Calculated properties

ωB97M-V/SMD//B3LYP-D4 run on the aqueous cleavage of the Ge-H bond of GeH(GeH3)2-H (a cluster model of germanium) by HF2⁻, 1 further explicit water, etchant at 1 mol/L, direct path with no adduct (remark: this method missed its lab check; with so few waters the separated reactants lie too high, so the etchant seems too reactive; ωB97M-V's barriers for Ge and SiGe are far above those from measured etch rates) finished: gas-phase electronic contribution to ΔG‡ at 25 °C = 29.7 kJ/mol, continuum solvation component of the Gibbs free energy barrier at 25 °C = 59.0 kJ/mol, ZPE contribution to ΔG‡ at 25 °C = -2.6 kJ/mol, thermal correction to ΔH‡ at 25 °C (ZPE not included) = 2.2 kJ/mol, −TΔS‡ at 25 °C = 46.2 kJ/mol
ωB97M-V/SMD//B3LYP-D4 run on splitting of Ge(SiH3)(OH)2-SiH3 (model cluster for SiGe) at its Ge–Si bond by the OH⁻ anion together with the N(CH3)4⁺ cation in aqueous medium, associative reaction path, 1 M etchant as a preformed complex, 3 added explicit waters (remark: this method missed its lab check; ωB97M-V's barriers for Ge and SiGe are far above those from measured etch rates) finished: gas-phase electronic contribution to ΔG‡ at 25 °C = 63.6 kJ/mol, continuum solvation component of the Gibbs free energy barrier at 25 °C = 12.5 kJ/mol, ZPE contribution to ΔG‡ at 25 °C = -12.5 kJ/mol, thermal correction to ΔH‡ at 25 °C (ZPE not included) = -3.9 kJ/mol, −TΔS‡ at 25 °C = 8.4 kJ/mol
ωB97M-V/SMD//B3LYP-D4 run on the aqueous cleavage of the Si-H bond of SiH(SiH3)2-H (a cluster model of silicon) by NH2O⁻, 3 further explicit waters, etchant at 1 mol/L, associative path (remark: this method missed its lab check) finished: gas-phase electronic contribution to ΔG‡ at 25 °C = -10.4 kJ/mol, continuum solvation component of the Gibbs free energy barrier at 25 °C = 29.6 kJ/mol, ZPE contribution to ΔG‡ at 25 °C = -0.6 kJ/mol, thermal correction to ΔH‡ at 25 °C (ZPE not included) = -0.1 kJ/mol, −TΔS‡ at 25 °C = 52.5 kJ/mol
ωB97M-V/SMD//B3LYP-D4 run on Si-Si oxidation step for Si in HCl/H2O2/H2O solution (cluster model: Si(SiH3)F2-SiH3), multi-step oxidation pathway, 3 extra explicit waters, 1 mol L⁻¹ pre-associated etchant (remark: this method missed its lab check) finished: gas-phase electronic contribution to ΔG‡ at 25 °C = 78.8 kJ/mol, continuum solvation component of the Gibbs free energy barrier at 25 °C = -52.3 kJ/mol, ZPE contribution to ΔG‡ at 25 °C = -1.0 kJ/mol, thermal correction to ΔH‡ at 25 °C (ZPE not included) = 0.1 kJ/mol, −TΔS‡ at 25 °C = 51.4 kJ/mol
ωB97M-V/SMD//B3LYP-D4 run on aqueous-phase germanium–silicon bond oxidation of GeH2(SiH3)-SiH3 (a model cluster for SiGe) with H2O2 as the oxidant and F⁻ present, multi-step oxidation pathway, 3 extra explicit waters, 1 mol L⁻¹ pre-associated etchant (remark: this method missed its lab check; ωB97M-V's barriers for Ge and SiGe are far above those from measured etch rates) finished: gas-phase electronic contribution to ΔG‡ at 25 °C = 2.3 kJ/mol, continuum solvation component of the Gibbs free energy barrier at 25 °C = 55.8 kJ/mol, ZPE contribution to ΔG‡ at 25 °C = -4.1 kJ/mol, thermal correction to ΔH‡ at 25 °C (ZPE not included) = 6.6 kJ/mol, −TΔS‡ at 25 °C = 34.7 kJ/mol
ωB97M-V/SMD//B3LYP-D4 run on the aqueous cleavage of the Si-O bond of Si(OH)-O at a corner of the cube Si8O12, whose other corners bear H (a cluster model of SiO2) by F⁻, 3 further explicit waters, etchant at 1 mol/L, associative path (remark: this method missed its lab check; B3LYP-D4 and ωB97M-V disagree, so the saddle may be misplaced) finished: gas-phase electronic contribution to ΔG‡ at 25 °C = 289.7 kJ/mol, continuum solvation component of the Gibbs free energy barrier at 25 °C = -155.7 kJ/mol, ZPE contribution to ΔG‡ at 25 °C = -7.6 kJ/mol, thermal correction to ΔH‡ at 25 °C (ZPE not included) = 2.0 kJ/mol, −TΔS‡ at 25 °C = -6.2 kJ/mol
ωB97M-V/SMD//B3LYP-D4 run on aqueous cleavage of the Si-H bond of Si(OSiH3)3-H (a cluster model of silicon's native oxide) by HF with HCl, associative reaction path, 1 M etchant as a preformed complex, 3 added explicit waters (remark: this method missed its lab check) finished: gas-phase electronic contribution to ΔG‡ at 25 °C = 12.8 kJ/mol, continuum solvation component of the Gibbs free energy barrier at 25 °C = 11.9 kJ/mol, ZPE contribution to ΔG‡ at 25 °C = 5.8 kJ/mol, thermal correction to ΔH‡ at 25 °C (ZPE not included) = 3.4 kJ/mol, −TΔS‡ at 25 °C = 52.0 kJ/mol
ωB97M-V/SMD//B3LYP-D4 run on Sn–O bond cleavage in Sn(OH)3-OSn(OH)3 (a cluster model of SnO2) by H3PO4 in aqueous solution, pathway with the entering group first bound to the metal, at 1 M etchant with 3 more explicit waters (remark: this method missed its lab check; rough, as its top isn't a saddle; the metal has fewer neighbors than in many solids, so may react far more easily than its film; the metal may hold too few waters; ωB97M-V's barriers on metals are below measured ones; forms with a further bridge, which can be much lower, were left out) finished: gas-phase electronic contribution to ΔG‡ at 25 °C = 64.9 kJ/mol, continuum solvation component of the Gibbs free energy barrier at 25 °C = -17.6 kJ/mol, ZPE contribution to ΔG‡ at 25 °C = -0.5 kJ/mol, thermal correction to ΔH‡ at 25 °C (ZPE not included) = -2.5 kJ/mol, −TΔS‡ at 25 °C = 4.8 kJ/mol
ωB97M-V/SMD//B3LYP-D4 run on Si-Si bond oxidation in an aqueous medium with ClO⁻ as the oxidant (silicon represented by a Si(SiH3)2(OH)-SiH3 cluster), stepwise oxidative pathway, 1 M etchant, 3 added explicit waters (remark: this method missed its lab check) finished: gas-phase electronic contribution to ΔG‡ at 25 °C = -94.6 kJ/mol, continuum solvation component of the Gibbs free energy barrier at 25 °C = 63.7 kJ/mol, ZPE contribution to ΔG‡ at 25 °C = 13.4 kJ/mol, thermal correction to ΔH‡ at 25 °C (ZPE not included) = -4.4 kJ/mol, −TΔS‡ at 25 °C = 66.6 kJ/mol
ωB97M-V/SMD//B3LYP-D4 run on Si-C cleavage by HF(aq) in Si(OH)F2-CH2SiH3 (cluster model for SiC or SiCO), 3 additional explicit water molecules, 1 M etchant, associative mechanism (remark: this method missed its lab check) finished: gas-phase electronic contribution to ΔG‡ at 25 °C = 140.7 kJ/mol, continuum solvation component of the Gibbs free energy barrier at 25 °C = -44.7 kJ/mol, ZPE contribution to ΔG‡ at 25 °C = 0.0 kJ/mol, thermal correction to ΔH‡ at 25 °C (ZPE not included) = 0.3 kJ/mol, −TΔS‡ at 25 °C = 50.0 kJ/mol
ωB97M-V/SMD//B3LYP-D4 run on aqueous cleavage of the Ge-H bond of GeH(GeH3)2-H (a cluster model of germanium) by HF with acetic acid, 3 more waters included explicitly, 1 mol dm⁻³ etchant with its components already associated, proceeds directly with no adduct (remark: this method missed its lab check; ωB97M-V's barriers for Ge and SiGe are far above those from measured etch rates) finished: gas-phase electronic contribution to ΔG‡ at 25 °C = 111.4 kJ/mol, continuum solvation component of the Gibbs free energy barrier at 25 °C = -24.9 kJ/mol, ZPE contribution to ΔG‡ at 25 °C = -7.3 kJ/mol, thermal correction to ΔH‡ at 25 °C (ZPE not included) = 1.6 kJ/mol, −TΔS‡ at 25 °C = 54.1 kJ/mol
ωB97M-V/SMD//B3LYP-D4 run on aqueous cleavage of the P-O bond of [P(O)(OH)2-OP(O)2(OH)]⁻ by water, adduct-free direct route in pure H₂O, 3 explicit waters in addition to the reactants (remark: this method missed its lab check) finished: gas-phase electronic contribution to ΔG‡ at 25 °C = 184.0 kJ/mol, continuum solvation component of the Gibbs free energy barrier at 25 °C = -59.2 kJ/mol, ZPE contribution to ΔG‡ at 25 °C = -3.5 kJ/mol, thermal correction to ΔH‡ at 25 °C (ZPE not included) = 1.7 kJ/mol, −TΔS‡ at 25 °C = -4.7 kJ/mol
ωB97M-V/SMD//B3LYP-D4 run on aqueous cleavage of the Si-O bond of Si(CH3)2-O in the ring Si(CH3)2O(SiH2O)2 (a cluster model of a low-k organosilicate) by water (helped by H3PO4), reactants plus 3 explicit H2O, etchant conc. 1 M, direct non-adduct route (remark: this method missed its lab check) finished: gas-phase electronic contribution to ΔG‡ at 25 °C = 14.2 kJ/mol, continuum solvation component of the Gibbs free energy barrier at 25 °C = 19.2 kJ/mol, ZPE contribution to ΔG‡ at 25 °C = 3.4 kJ/mol, thermal correction to ΔH‡ at 25 °C (ZPE not included) = -0.9 kJ/mol, −TΔS‡ at 25 °C = 57.3 kJ/mol
ωB97M-V/SMD//B3LYP-D4 run on the aqueous oxidation of the Ge-H bond of GeH2(SiH3)-H (a cluster model of SiGe) by HO2⁻, 3 further explicit waters, etchant at 1 mol/L, one-step oxidation (remark: this method missed its lab check; B3LYP-D4 and ωB97M-V disagree, so the saddle may be misplaced; probably too high, as this functional overestimates saddles with a long O-O bond; ωB97M-V's barriers for Ge and SiGe are far above those from measured etch rates) finished: gas-phase electronic contribution to ΔG‡ at 25 °C = 91.2 kJ/mol, continuum solvation component of the Gibbs free energy barrier at 25 °C = 6.9 kJ/mol, ZPE contribution to ΔG‡ at 25 °C = -4.4 kJ/mol, thermal correction to ΔH‡ at 25 °C (ZPE not included) = 2.6 kJ/mol, −TΔS‡ at 25 °C = 41.4 kJ/mol
ωB97M-V/SMD//B3LYP-D4 run on zirconium silicate model compound Si(OH)3-OZr(OH)3 undergoing Si–O cleavage by HF combined with H3O⁺ in aqueous medium, associative reaction path, 1 M etchant as a preformed complex, 3 added explicit waters (remark: this method missed its lab check; the metal has fewer neighbors than in many solids, so may react far more easily than its film; the metal may hold too few waters; forms with a further bridge, which can be much lower, were left out) finished: gas-phase electronic contribution to ΔG‡ at 25 °C = -25.8 kJ/mol, continuum solvation component of the Gibbs free energy barrier at 25 °C = 77.3 kJ/mol, ZPE contribution to ΔG‡ at 25 °C = -5.9 kJ/mol, thermal correction to ΔH‡ at 25 °C (ZPE not included) = -3.0 kJ/mol, −TΔS‡ at 25 °C = 5.9 kJ/mol
ωB97M-V/SMD//B3LYP-D4 run on oxidation of the Si–Si bond in the silicon cluster model Si(OH)2F–SiH3 by aqueous peracetic acid, stepwise oxidative pathway, 1 M etchant, 3 added explicit waters (remark: this method missed its lab check) finished: gas-phase electronic contribution to ΔG‡ at 25 °C = -4.2 kJ/mol, continuum solvation component of the Gibbs free energy barrier at 25 °C = 4.2 kJ/mol, ZPE contribution to ΔG‡ at 25 °C = 7.5 kJ/mol, thermal correction to ΔH‡ at 25 °C (ZPE not included) = -3.9 kJ/mol, −TΔS‡ at 25 °C = 61.2 kJ/mol
ωB97M-V/SMD//B3LYP-D4 run on the aqueous cleavage of the Si-O bond of Si(CH3)3-OSiH3 (a cluster model of a low-k organosilicate) by water (helped by H2SO4), 3 further explicit waters, etchant at 1 mol/L, its parts already together, associative path (remark: this method missed its lab check) finished: gas-phase electronic contribution to ΔG‡ at 25 °C = 6.3 kJ/mol, continuum solvation component of the Gibbs free energy barrier at 25 °C = 25.4 kJ/mol, ZPE contribution to ΔG‡ at 25 °C = 4.4 kJ/mol, thermal correction to ΔH‡ at 25 °C (ZPE not included) = 2.1 kJ/mol, −TΔS‡ at 25 °C = 49.1 kJ/mol
ωB97M-V/SMD//B3LYP-D4 run on Y–O bond cleavage in YCl2(H2O)-OY(OH)2(H2O) (a cluster model of Y2O3) by H3PO4 in aqueous solution, pathway with the entering group first bound to the metal, at 1 M etchant with 3 more explicit waters (remark: this method missed its lab check; the metal has fewer neighbors than in many solids, so may react far more easily than its film; the metal may hold too few waters; ωB97M-V's barriers on metals are below measured ones; forms with a further bridge, which can be much lower, were left out) finished: gas-phase electronic contribution to ΔG‡ at 25 °C = -96.9 kJ/mol, continuum solvation component of the Gibbs free energy barrier at 25 °C = 148.6 kJ/mol, ZPE contribution to ΔG‡ at 25 °C = -5.2 kJ/mol, thermal correction to ΔH‡ at 25 °C (ZPE not included) = -1.1 kJ/mol, −TΔS‡ at 25 °C = 2.8 kJ/mol
ωB97M-V/SMD//B3LYP-D4 run on the aqueous oxidation of the Si-H bond of Si(SiH3)3-H (a cluster model of silicon) by H2O2 with H3O⁺, 3 further explicit waters, etchant at 1 mol/L, its parts already together, one-step oxidation (remark: this method missed its lab check; probably too high, as this functional overestimates saddles with a long O-O bond) finished: gas-phase electronic contribution to ΔG‡ at 25 °C = 27.6 kJ/mol, continuum solvation component of the Gibbs free energy barrier at 25 °C = 71.0 kJ/mol, ZPE contribution to ΔG‡ at 25 °C = -6.3 kJ/mol, thermal correction to ΔH‡ at 25 °C (ZPE not included) = 2.6 kJ/mol, −TΔS‡ at 25 °C = 46.5 kJ/mol
ωB97M-V/SMD//B3LYP-D4 run on the aqueous cleavage of the Zr-N bond of Zr(OH)3-NHZr(OH)3 (a cluster model of the oxidised surface of a nitride of Zr) by HF with H3O⁺, 3 further explicit waters, etchant at 1 mol/L, its parts already together, a path on which the metal first binds the new group (remark: this method missed its lab check; rough, as its top isn't a saddle; the metal has fewer neighbors than in many solids, so may react far more easily than its film; the metal may hold too few waters; ωB97M-V's barriers on metals are below measured ones; forms with a further bridge, which can be much lower, were left out) finished: gas-phase electronic contribution to ΔG‡ at 25 °C = 53.4 kJ/mol, continuum solvation component of the Gibbs free energy barrier at 25 °C = 15.9 kJ/mol, ZPE contribution to ΔG‡ at 25 °C = -9.6 kJ/mol, thermal correction to ΔH‡ at 25 °C (ZPE not included) = 0.4 kJ/mol, −TΔS‡ at 25 °C = -2.0 kJ/mol
ωB97M-V/SMD//B3LYP-D4 run on Ta–O bond cleavage in TaO(OH)2-OTaO(OH)2 (a cluster model of Ta2O5) by HF in aqueous solution, pathway with the entering group first bound to the metal, at 1 M etchant with 3 more explicit waters (remark: this method missed its lab check; the metal has fewer neighbors than in many solids, so may react far more easily than its film; the metal may hold too few waters; ωB97M-V's barriers on metals are below measured ones; forms with a further bridge, which can be much lower, were left out) finished: gas-phase electronic contribution to ΔG‡ at 25 °C = 75.1 kJ/mol, continuum solvation component of the Gibbs free energy barrier at 25 °C = 15.2 kJ/mol, ZPE contribution to ΔG‡ at 25 °C = 3.7 kJ/mol, thermal correction to ΔH‡ at 25 °C (ZPE not included) = -2.9 kJ/mol, −TΔS‡ at 25 °C = 3.1 kJ/mol
ωB97M-V/SMD//B3LYP-D4 run on Y–O bond cleavage in YCl2(H2O)-OY(OH)2(H2O) (a cluster model of Y2O3) by HF together with H3O⁺ in aqueous solution, 1 M pre-complexed etchant, +3 explicit H2O, new metal-ligand bond forms first (remark: this method missed its lab check; the metal has fewer neighbors than in many solids, so may react far more easily than its film; the metal may hold too few waters; ωB97M-V's barriers on metals are below measured ones; forms with a further bridge, which can be much lower, were left out) finished: gas-phase electronic contribution to ΔG‡ at 25 °C = 20.5 kJ/mol, continuum solvation component of the Gibbs free energy barrier at 25 °C = 34.5 kJ/mol, ZPE contribution to ΔG‡ at 25 °C = 0.4 kJ/mol, thermal correction to ΔH‡ at 25 °C (ZPE not included) = -5.1 kJ/mol, −TΔS‡ at 25 °C = 10.8 kJ/mol
ωB97M-V/SMD//B3LYP-D4 run on aqueous-phase Ge-H cleavage reaction between HF and the Ge(SiH3)2(OH)-H cluster representing SiGe, 3 additional explicit water molecules, 1 M etchant, associative mechanism (remark: this method missed its lab check; ωB97M-V's barriers for Ge and SiGe are far above those from measured etch rates) finished: gas-phase electronic contribution to ΔG‡ at 25 °C = 115.2 kJ/mol, continuum solvation component of the Gibbs free energy barrier at 25 °C = -35.0 kJ/mol, ZPE contribution to ΔG‡ at 25 °C = -5.6 kJ/mol, thermal correction to ΔH‡ at 25 °C (ZPE not included) = -0.1 kJ/mol, −TΔS‡ at 25 °C = 51.3 kJ/mol
ωB97M-V/SMD//B3LYP-D4 run on the aqueous cleavage of the Si-O bond of SiF3-OSi(OH)3 (a cluster model of SiO2) by HF with H3O⁺, 3 further explicit waters, etchant at 1 mol/L, its parts already together, associative path (remark: this method missed its lab check) finished: gas-phase electronic contribution to ΔG‡ at 25 °C = 30.0 kJ/mol, continuum solvation component of the Gibbs free energy barrier at 25 °C = -72.4 kJ/mol, ZPE contribution to ΔG‡ at 25 °C = 19.9 kJ/mol, thermal correction to ΔH‡ at 25 °C (ZPE not included) = -3.2 kJ/mol, −TΔS‡ at 25 °C = 64.6 kJ/mol
ωB97M-V/SMD//B3LYP-D4 run on aqueous-phase H3O⁺-mediated hydrolysis of the Si–N linkage in hydrogen-rich nitride or polysilazane modeled as the SiH2(NH2)-NHSiH3 cluster, 3 additional explicit water molecules, 1 M etchant, associative mechanism (remark: this method missed its lab check; probably overstates the barrier, as another protonated group would leave first; rough, as its top isn't a saddle; ωB97M-V's Si-N barriers are far below those from measured etch rates) finished: gas-phase electronic contribution to ΔG‡ at 25 °C = 54.7 kJ/mol, continuum solvation component of the Gibbs free energy barrier at 25 °C = -14.7 kJ/mol, ZPE contribution to ΔG‡ at 25 °C = -13.9 kJ/mol, thermal correction to ΔH‡ at 25 °C (ZPE not included) = 2.5 kJ/mol, −TΔS‡ at 25 °C = -5.4 kJ/mol
ωB97M-V/SMD//B3LYP-D4 run on aqueous cleavage of the Si-Si bond of SiH-Si under the dimer of a nine-atom cage cut from Si(100) and capped with H (a cluster model of silicon) by HF, reactants plus 3 explicit H2O, etchant conc. 1 M, direct non-adduct route (remark: this method missed its lab check; rough, as its top isn't a saddle) finished: gas-phase electronic contribution to ΔG‡ at 25 °C = 134.0 kJ/mol, continuum solvation component of the Gibbs free energy barrier at 25 °C = -66.7 kJ/mol, ZPE contribution to ΔG‡ at 25 °C = -1.2 kJ/mol, thermal correction to ΔH‡ at 25 °C (ZPE not included) = 2.6 kJ/mol, −TΔS‡ at 25 °C = 45.8 kJ/mol
ωB97M-V/SMD//B3LYP-D4 run on the aqueous cleavage of the In-P bond of In(OH)2(H2O)-PH2 (a cluster model of InP) by HF, 3 further explicit waters, etchant at 1 mol/L, a path on which the metal first binds the new group (remark: this method missed its lab check; the metal has fewer neighbors than in many solids, so may react far more easily than its film; the metal may hold too few waters; ωB97M-V's barriers on metals are below measured ones) finished: gas-phase electronic contribution to ΔG‡ at 25 °C = 181.7 kJ/mol, continuum solvation component of the Gibbs free energy barrier at 25 °C = -81.9 kJ/mol, ZPE contribution to ΔG‡ at 25 °C = -17.5 kJ/mol, thermal correction to ΔH‡ at 25 °C (ZPE not included) = 0.7 kJ/mol, −TΔS‡ at 25 °C = -0.8 kJ/mol
ωB97M-V/SMD//B3LYP-D4 run on aqueous cleavage of the Si-O bond of Si(OSiH3)2(CH3)-OSiH3 (a cluster model of a low-k organosilicate) by HO2⁻ (keeping its O-O bond), 3 additional explicit water molecules, 1 M etchant, associative mechanism (remark: this method missed its lab check) finished: gas-phase electronic contribution to ΔG‡ at 25 °C = -84.9 kJ/mol, continuum solvation component of the Gibbs free energy barrier at 25 °C = 74.6 kJ/mol, ZPE contribution to ΔG‡ at 25 °C = 9.5 kJ/mol, thermal correction to ΔH‡ at 25 °C (ZPE not included) = -2.6 kJ/mol, −TΔS‡ at 25 °C = 61.0 kJ/mol
ωB97M-V/SMD//B3LYP-D4 run on Si–O bond cleavage in SiF3-OSi(OH)3 (a cluster model of SiO2) by H2SO4 in aqueous solution, associative reaction path, 1 M etchant as a preformed complex, 3 added explicit waters (remark: this method missed its lab check) finished: gas-phase electronic contribution to ΔG‡ at 25 °C = 16.4 kJ/mol, continuum solvation component of the Gibbs free energy barrier at 25 °C = -36.3 kJ/mol, ZPE contribution to ΔG‡ at 25 °C = 13.8 kJ/mol, thermal correction to ΔH‡ at 25 °C (ZPE not included) = -3.8 kJ/mol, −TΔS‡ at 25 °C = 68.1 kJ/mol
ωB97M-V/SMD//B3LYP-D4 run on aqueous-phase scission of the silicon–oxygen bond in Si(OSiH3)(OH)2-OSiH3 (a molecular model for SiO2) by the H2PO4⁻ ion, 3 additional explicit water molecules, 1 M etchant, associative mechanism (remark: this method missed its lab check) finished: gas-phase electronic contribution to ΔG‡ at 25 °C = -121.2 kJ/mol, continuum solvation component of the Gibbs free energy barrier at 25 °C = 109.7 kJ/mol, ZPE contribution to ΔG‡ at 25 °C = 4.6 kJ/mol, thermal correction to ΔH‡ at 25 °C (ZPE not included) = -4.2 kJ/mol, −TΔS‡ at 25 °C = 67.2 kJ/mol
ωB97M-V/SMD//B3LYP-D4 run on Ge–H bond cleavage in GeF3-H by HF2⁻ in aqueous solution, 3 additional explicit water molecules, 1 M etchant, associative mechanism (remark: this method missed its lab check; ωB97M-V's barriers for Ge and SiGe are far above those from measured etch rates) finished: gas-phase electronic contribution to ΔG‡ at 25 °C = 77.8 kJ/mol, continuum solvation component of the Gibbs free energy barrier at 25 °C = -14.6 kJ/mol, ZPE contribution to ΔG‡ at 25 °C = -7.8 kJ/mol, thermal correction to ΔH‡ at 25 °C (ZPE not included) = -1.6 kJ/mol, −TΔS‡ at 25 °C = 3.3 kJ/mol
ωB97M-V/SMD//B3LYP-D4 run on aqueous-phase scission of the silicon–germanium bond in Si(GeH3)2(OH)-GeH3 (a molecular model for SiGe) by the HF2⁻ ion, 3 additional explicit water molecules, 1 M etchant, associative mechanism (remark: this method missed its lab check; ωB97M-V's barriers for Ge and SiGe are far above those from measured etch rates) finished: gas-phase electronic contribution to ΔG‡ at 25 °C = -34.8 kJ/mol, continuum solvation component of the Gibbs free energy barrier at 25 °C = 55.3 kJ/mol, ZPE contribution to ΔG‡ at 25 °C = -6.3 kJ/mol, thermal correction to ΔH‡ at 25 °C (ZPE not included) = 0.3 kJ/mol, −TΔS‡ at 25 °C = 51.4 kJ/mol